First-principles data

Within r2SCAN, Tm2Al3Si2 (C2/m) is found to have a Si–Si nearest-neighbor distance of 2.36 Å, an Al–Si nearest-neighbor distance of 2.58 Å and a Tm–Si nearest-neighbor distance of 2.84 Å.